First-principles data

DFT (r2SCAN) predicts that monoclinic V2Se (space group C2/m, monoclinic) has a magnetization M of 0.00 μ_B/atom.
r2SCAN+U predicts that monoclinic Na2NpPuCl8 (space group P2/m, monoclinic) has a magnetization M of 0.08 μ_B/atom.
r2SCAN+U gives rhombohedral Ni3FeSn2(PO4)6 (space group R3, rhombohedral) a magnetization M of 0.06 μ_B/atom.
r2SCAN+U gives Sr3NbV2O9 (space group P2) a magnetization M of 0.00 μ_B/atom.
DFT (r2SCAN) gives NaEuP2S6 (space group P-1) a magnetization M of 0.60 μ_B/atom.
DFT (r2SCAN) predicts that orthorhombic NiRuPt14 (space group Amm2, orthorhombic) has a magnetization M of 0.00 μ_B/atom.
DFT (r2SCAN) predicts that Hf2Mn3Al (space group R-3m) has a magnetization M of 0.00 μ_B/atom.
DFT (r2SCAN) predicts that Fe4NiPt5 (space group P4/mmm) has a magnetization M of 1.55 μ_B/atom.
DFT (r2SCAN) gives monoclinic MnCo4Sn6 (space group Cm, monoclinic) a magnetization M of 0.00 μ_B/atom.
r2SCAN+U predicts that monoclinic Ag2Co3F8 (space group C2/m, monoclinic) has a magnetization M of 0.69 μ_B/atom.
DFT (r2SCAN) gives monoclinic VCo2Ni2 (space group C2/m, monoclinic) a magnetization M of 0.71 μ_B/atom.
DFT (r2SCAN) predicts that tetragonal VMn2Ru3 (space group P4/mmm, tetragonal) has a magnetization M of 0.00 μ_B/atom.
DFT (r2SCAN) gives orthorhombic YFe2GeC (space group Cmcm, orthorhombic) a magnetization M of 0.00 μ_B/atom.
DFT (r2SCAN) gives rhombohedral Zr3Fe8In (space group R3m, rhombohedral) a magnetization M of 1.29 μ_B/atom.
r2SCAN+U gives BaMoO3 (space group C2221) a magnetization M of 0.00 μ_B/atom.
r2SCAN+U predicts that monoclinic Bi3WO7 (space group C2, monoclinic) has a magnetization M of 0.00 μ_B/atom.
r2SCAN+rVV10 predicts that KCuSbBr6 (space group C2) has a magnetization M of 0.00 μ_B/atom.
DFT (r2SCAN) gives MnFe14Co (space group Cmmm) a magnetization M of 2.66 μ_B/atom.
DFT (r2SCAN) gives monoclinic Y2CoZn (space group P2_1/m, monoclinic) a magnetization M of 0.00 μ_B/atom.
r2SCAN+rVV10 predicts that triclinic C2H7CeO8S (space group P-1, triclinic) has a magnetization M of 0.05 μ_B/atom.
Experimentally, Mn5Ge3 (P63/mcm) has a saturation moment per atom of 1.56 μB (hexagonal Mn5Si3 (D8_8) type, earlier measurement). DFT (r2SCAN) gives hexagonal Mn5Ge3 (space group P6_3/mcm, hexagonal) a magnetization M of 1.92 μ_B/atom.
r2SCAN+U+rVV10 gives rhombohedral Ag2Mn3Br8 (space group R-3m, rhombohedral) a magnetization M of 0.00 μ_B/atom.
DFT (r2SCAN) gives tetragonal La6RhZn (space group I4/mmm, tetragonal) a magnetization M of 0.00 μ_B/atom.
DFT (r2SCAN) predicts that HfCoNiGa (space group F-43m) has a magnetization M of 0.49 μ_B/atom.